DFT results

| Formula | Symmetry | Case | Functional | Remark | Result |
|---|---|---|---|---|---|
| 8-cation-layer free-standing (100) slab of NaCl-type MgO (Fm-3m) | - | 2 by 2 cell, each surface having taken up 2 HCl for every 35 Å² | r2SCAN+rVV10 | not checked against measurements; sensitive to the arrangement of H | size of the vacuum-level shift from one face to the other 1.64 eV; IE shift vs. bare film (from bulk E_v, avg. of both faces) 3.46 eV |
| beta-Si3N4 | P63/m | Pt on Si's site, charge +1, spin 1/2, about Cs symmetry | r2SCAN on HSE06 geometries | - | total spin-up minus spin-down population of the N atoms 0.59 electrons; total spin-up minus spin-down population of the Pt atoms 0.38 electrons; total spin-up minus spin-down population of the Si atoms 0.04 electrons |
| clean Si(001)-2×1, with its top layer of Ge | - | reaction GeH4(g) → GeH3* + H* (dissociative adsorption) at the two atoms of one dimer (bare Ge and bare Ge), 2.36 nm² cell | transition-state theory on rev-vdW-DF2//r2SCAN+rVV10 | r2SCAN+rVV10 missed its lab check on barriers | log10 of the gas-surface reaction rate in s⁻¹ per free site at a reactant gas pressure of 1 Torr and 400 °C 0.1; log10 of the gas-surface reaction rate in s⁻¹ per free site at a reactant gas pressure of 1 Torr and 600 °C 0.8; log10 of the gas-surface reaction rate in s⁻¹ per free site at a reactant gas pressure of 1 Torr and 800 °C 1.3; log10 of the gas-surface reaction rate in s⁻¹ per free site at a reactant gas pressure of 1 Torr and 1000 °C 1.7; base-10 logarithm of the rate constant (s⁻¹) at 400 °C, with the adsorbed state as the initial state 7.2; base-10 logarithm of the rate constant (s⁻¹) at 600 °C, with the adsorbed state as the initial state 8.3 |
| Co(CH2CHCH) on the Si-terminated (111) surface of CoSi2 | - | - | rev-vdW-DF2 | this method missed its lab check | reaction energy of formation from solid cobalt, gaseous CH4 and gaseous H2 2.47 eV |
| wurtzite Al0.75Sc0.25N with Ca on 4.17% of the cation sites and Zr on 4.17% of the cation sites | - | stress-free, one quasi-random Al32Sc12Zr2Ca2N48 cell, single domain | PBEsol | the same calculation in r2SCAN+rVV10 missed its lab check | 33 component of the piezoelectric strain tensor d 23.2 pm/V; 31 component of the piezoelectric strain tensor d -8.7 pm/V; 15 component of the piezoelectric strain tensor d -3.4 pm/V; d33,f piezo coefficient of a clamped thin film (c-axis direction) 12.22 pm/V |
| N-doped m-ZrO2 (P21/c), 3.12% of anion sites substituted, with 1.56% compensating O vacancies | - | pseudomorphic to the polar phase's (111) plane biaxially strained by 0%, adopting its own minimum-energy orientation, Zr32O61N2 cell | r2SCAN+rVV10 | the monoclinic phase is strongly distorted | density 5.722 g cm⁻³; effective polar phonon frequency 287 1/cm |
| α-cristobalite SiO2(101) with 2.4 OSiMe3 and 2.4 OH per nm² | - | band of the rock of CH3 bonded to Si (mixed with the antisymmetric Si-C stretch of CH3 bonded to Si; motion of the slab's own bonds; the 3rd highest in wavenumber of 3 such; 12 modes per cell), 1.6 nm² cell | PBEsol | not checked against measurements; one of several forms of this termination; less sure, as it couples to atoms that were held; rough, from few k-points | total in-plane IR intensity per cell (both components added) 940 km/mol |
| a-SiC:H (42 at.% H, Si40C44H60) | - | one Xe atom, most favorable site in one cell, center to nearest glass atom 1.5 Å before insertion, shortest contact after insertion 2.42 Å for Xe–H | rev-vdW-DF2 on r2SCAN+rVV10 geometries | not checked against measurements; the glass is a bond-switching model | insertion energy (from the gas phase, negative when bound) 1.24 eV |
| gaseous AlCl3(py)⁻ | - | doublet, anion of: trichloro(pyridine)aluminium | ωB97X-D3(BJ) | - | aluminum–chlorine distance (centre to ligand) 2.152 Å; aluminum–nitrogen distance 1.857 Å; smallest Cl–Al–Cl valence angle 108 deg; θ_max(Cl–Al–Cl) 111 deg; smallest angle between Al–Cl and Al–N bonds at the same Al atom 109 deg; largest Cl–Al–N bond angle 110 deg |
| dissociation step *RuCl2(CO)2 → *RuCl2(CO) + *CO on I/Ru(0001) with 4.9 I atoms per nm² already on the surface | - | supercell area of 1.02 nm² | r2SCAN+rVV10//rev-vdW-DF2 | this method puts whole depositions too far uphill | ΔE_r (each adsorbed species calculated separately) -1.27 eV |
| ZrO2 in the monoclinic P21/c phase, Ga substituting on 12.5% of cation sites and F on 6.25% of anion sites | - | 0 GPa, Zr28Ga4O60F4 quasirandom supercell, single configuration | HSE06 on r2SCAN+rVV10 geometries | not checked against measurements | calculated band gap (counting any defect levels) 5.35 eV |
| α-AlF3(01-12) decorated with a single added AlF3 unit | - | reaction Al* + 3 F* + 2 CO(g) → AlF3(CO)2(g) at the added Al atom (originally bonded to 5 F), 1.92 nm² supercell | HSE06-D3(BJ)//r2SCAN+rVV10 | not checked against measurements | ΔE_overall per atom removed 2.12 eV |